* Rb2PaNpO6 in P4/mmm: r²SCAN sizes of spin moments (with spin-orbit coupling, Np) 1.65 μB
* YbPu(BO3)2 in R-3: r²SCAN+U sizes of spin moments (with spin-orbit coupling, Yb) 0.57 μB, sizes of spin moments (with spin-orbit coupling, Pu) 4.09 μB, net spin moment (with spin-orbit coupling) 3.99 μB per formula unit
* CoNi2PtN in P4/mmm: r²SCAN sizes of spin moments (with spin-orbit coupling, Co) 1.78 μB, sizes of spin moments (with spin-orbit coupling, Ni) 0.51 μB, sizes of spin moments (with spin-orbit coupling, Pt) 0.30 μB, net spin moment (with spin-orbit coupling) 3.20 μB per formula unit
* AgIrVO6 in P-31c: r²SCAN sizes of spin moments (with spin-orbit coupling, Ir) 0.66 μB, sizes of spin moments (with spin-orbit coupling, O) 0.10 μB
* CaCuW2O8 in P-1: r²SCAN sizes of spin moments (with spin-orbit coupling, Cu) 0.66 μB
* Li2NpF8 in I4/mmm: r²SCAN+U sizes of spin moments (with spin-orbit coupling, Np) 0.86 μB, net spin moment (with spin-orbit coupling) 0.91 μB per formula unit
* CoHfTe2 in Cmce: r²SCAN+rVV10 sizes of spin moments (with spin-orbit coupling, Co) 1.16 μB
* TlScVCl6 in P-31c: r²SCAN+U+rVV10 sizes of spin moments (with spin-orbit coupling, V) 2.48 μB
* FeIr3 in Cmmm: r²SCAN sizes of spin moments (with spin-orbit coupling, Fe) 3.25 μB
* Sr2ScPuO6 in P21/c: r²SCAN sizes of spin moments (with spin-orbit coupling, Pu) 2.54 μB, net spin moment (with spin-orbit coupling) 2.83 μB per formula unit
* NaTlRuF6 in P312: r²SCAN sizes of spin moments (with spin-orbit coupling, Ru) 1.18 μB, net spin moment (with spin-orbit coupling) 1.99 μB per formula unit
* K2Na2NpS4 in C2/m: r²SCAN+rVV10 sizes of spin moments (with spin-orbit coupling, Np) 2.78 μB